{"compound": "orthorhombic Y3Sc2InN6", "space_group": "Pmm2", "system": "N_i^{0}, 24-atom cell, from the pure elements", "method": "DFT-LDA", "remark": "doubtful: it includes the strain energy of another functional's geometry", "formation energy [eV]": 1.2}
{"compound": "rhombohedral LuFeGaO4", "space_group": "R3m", "system": "Fe_Lu^{0}, 28-atom cell, from the pure elements", "method": "GGA-PBEsol", "remark": "doubtful: it includes the strain energy of another functional's geometry", "formation energy [eV]": 6.0}